First-principles data

formula	case	method	remark	result
a-GaZnO (Ga:Zn = 2:1)	O atom (bonded to 3 Ga; 2.43 Å from the defect) at an O vacancy holding two H (charge +2; as one H on metal and a hydroxyl; the missing O was bonded to 2 Ga and 2 Zn; nearest metals Ga at 1.9 Å, Zn at 1.9 Å, Ga at 2.4 Å, Zn at 2.5 Å and Zn at 3.3 Å)	DFT-r2SCAN	such values missed their lab check; a learned potential made the glass	quadrupole coupling C_Q of ¹⁷O 4.75 MHz; field-gradient asymmetry η 0.30
a-InGaZnO (In:Ga:Zn = 2:3:1)	Ga atom (bonded to 4 O; 2.91 Å from the defect) at an O vacancy (charge 0; the missing O was bonded to 2 In and 1 Ga; nearest metals Ga at 1.5 Å, In at 2.4 Å, In at 2.5 Å, Zn at 2.9 Å and Ga at 2.9 Å)	DFT-r2SCAN	such values missed their lab check; a learned potential made the glass	quadrupole coupling C_Q of ⁷¹Ga -10.2 MHz; field-gradient asymmetry η 0.76
the reaction cyclo[C(CH2)CHCHCHCH]* → cyclo[C(CH2)CCHCHCH]* + H* on Al-terminated D023-ZrAl3(110)	-	harmonic transition-state theory on optB88-vdW//rev-vdW-DF2	the same calculation in rev-vdW-DF2 missed its lab check on barriers	log10 of the forward rate constant in s⁻¹ (200 °C) -0.1; log10 of the forward rate constant in s⁻¹ (300 °C) 2.1; log10 of the forward rate constant in s⁻¹ (400 °C) 3.6; log10 of the backward rate constant in s⁻¹ (300 °C, per site at unit coverages) 4.4; log10 of the reaction probability per collision from the gas (300 °C) 0.0
hydroxylated alpha-phase Al₂O₃ (0001) with 15.3 × 10¹⁴ bridging OH groups per cm²	Ga atom (in CH3Ga; bonded to C, and to 3 O of the surface) of the adsorbed product of the step O-H* + O-GaMe2* → (O)2GaMe* + CH4 (earlier: GaMe3 binds at O-H and loses Me as CH4), surface coverage 0.73 nm⁻²	r2SCAN+rVV10	the product may have lower forms	bond length Ga-C 1.95 Å; shortest bond length Ga-O (to the surface) 1.80 Å; longest bond length Ga-O (to the surface) 1.99 Å; height above the adsorbate-free surface's top heavy atom 0.8 Å
a-InGaZnO (In:Ga:Zn = 1:4:1)	O atom (bonded to 2 In and 1 Ga; 2.65 Å from the defect) at an O vacancy holding two H (charge +2; as one H on metal and a hydroxyl; the missing O was bonded to 3 Ga; nearest metals Ga at 1.5 Å, Zn at 2.9 Å, Ga at 3.0 Å, Ga at 3.0 Å and Ga at 3.0 Å)	LAK on r2SCAN geometries	such values missed their lab check; a learned potential made the glass; includes a lasting rearrangement of the glass	quadrupole coupling C_Q of ¹⁷O 4.71 MHz
t-HfO₂:Ca (P42/nmc) with 6.25% Ca on the cation sublattice and 3.12% charge-compensating V_O on the O sublattice	Hf₃₀Ca₂O₆₂ SQS supercell, one configuration, matched to the polar phase's (001) plane at -2% biaxial strain, own lowest-energy orientation	DFT-r2SCAN	not checked against measurements; the tetragonal cell is distorted, and is tetragonal only on average	longest edge of the pseudocubic cell 5.155 Å
shorted FeCAP made of (001)-oriented Pca21 Hf₀.₅Zr₀.₅O₂ and (111)-oriented, titanium-terminated TiN electrodes	8 cation planes thick, ordered alloy, rock-salt TiN strained to fit the film, abrupt single-domain model, polarization counted from cubic fluorite, with 1/2 O added and 1/2 H added for each outermost cation at its top interface, polarized toward the top interface, at the interface that the polarization points away from	r2SCAN+rVV10	not checked against measurements	distance from the film's outermost cations to the electrode's first plane 2.78 Å; buckling of the electrode's first plane 0.14 Å; Bader charge of the nearer half of the electrode 6.17 e/nm²; mean Bader charge of the film's outermost O -1.40 e; greatest height of the film's O beyond its outermost cations 1.67 Å
a-InGaO (In:Ga = 1:5)	O atom (bonded to 1 In and 2 Ga; 2.77 Å from the defect) at interstitial H (charge -1; as H on metal; nearest metals Ga at 1.5 Å, Ga at 2.2 Å, Ga at 2.6 Å, Ga at 3.2 Å and Ga at 3.3 Å)	HSE06 on r2SCAN geometries	such values missed their lab check; a learned potential made the glass; usually not the lowest form at this charge	quadrupole coupling C_Q of ¹⁷O 4.90 MHz